DFT results

HSE gives the (100) facet of Ta₄Mo (I4/m) (14.6 Å film) an electron work function of 4.05 eV.
HSE predicts that a neutral Cs vacancy in CsAu₃S₂ (P3̄m1) (36-atom cell, from the pure elements) (remark: doubtful: it includes the strain energy of another functional's geometry) has an E_f of 3.86 eV.
r2SCAN+D3(BJ) gives HfTi₄Se₈Te₂ (P3̄m1) a cell parameter a of 3.612 Å and a unit-cell edge length c of 30.89 Å.
r²SCAN gives a vanadium dopant on a Si site (10-fold site) in pentaniobium trisilicide (Fmmm) (1 in 12) a substitution energy of 2.98 eV.
r2SCAN+SOC gives the (110) facet of VRh₃Ga₂ (P4/mmm) (8.0 Å film) an electron work function of 4.74 eV.
LDA predicts that the (010) facet of In₂PSb (P2₁/m) (11.0 Å film) has an electron work function of 4.46 eV.
GGA-PBEsol gives FeCo3 (R-3m) a volume per atom of 10.6 Å^3/atom.
HSE gives a (100)-oriented film of PdAg₃ (about 12 Å thick ({0001} on the underlying hexagonal axes), with Li for the outermost Ag) a density of states within about 0.2 eV of the Fermi energy of 0.213 states/eV per atom.
GGA-PBEsol predicts that rock-salt InSe (Fm-3m) has a density of states within about 0.4 eV of the Fermi energy of 0.432 states/eV per atom.
HSE predicts that a Zn dopant on a Mg site (site 3 of 3) in Mg₅Y₃ (Cmmm) (1 in 20) has a substitution energy of -0.40 eV.
GGA-PBEsol predicts that ZrNiAl (P-62m) has a calculated energy gap of 0.00 eV.
r²SCAN predicts that the (10-10) surface of LaPdSn (P-62m) (6.6 Å film) has an average distance from each atom to its closest neighbor of 2.892 Å, a film thickness (nucleus to nucleus) of 5.221 Å and a separation of the closest pair of atoms of 2.772 Å.